First-principles data

Q: What does DFT-r2SCAN give for YScTe₂ [P3̄m1, #164]?
A: The resistivity at 300 K of a square wire 8 nm wide in r2SCAN is 43.4 μΩ cm.

Q: What does DFT-r2SCAN give for BaSn [Cmcm, #63]?
A: The resistivity at 300 K of a square wire 8 nm wide in r2SCAN is 77.5 μΩ cm.

Task: estimate the DFT-r2SCAN result for Ca2PdH4 [I4/mmm].
Answer: resistivity at 300 K of a square wire 8 nm wide in r2SCAN 23.0 μΩ cm

Q: What does DFT-r2SCAN give for LiMgCuBe₃ [R3m, #160]?
A: The resistivity at 300 K of a square wire 8 nm wide in r2SCAN is 20.2 μΩ cm.

Task: estimate the DFT-r2SCAN result for NaSrCu2P2 [P-6m2].
Answer: resistivity at 300 K of a square wire 8 nm wide in r2SCAN 20.5 μΩ cm

Task: estimate the DFT-r2SCAN result for ordered Zr₀.₅Ti₁.₅As [I4/mmm, #139].
Answer: resistivity at 300 K of a square wire 8 nm wide in r2SCAN 36.7 μΩ cm

Q: What does DFT-r2SCAN give for SrRuPH [P4/nmm]?
A: The resistivity at 300 K of a square wire 8 nm wide in r2SCAN is 40.3 μΩ cm.

Task: estimate the DFT-r2SCAN result for TiPd3 [I4/mmm].
Answer: resistivity at 300 K of a square wire 8 nm wide in r2SCAN 19.9 μΩ cm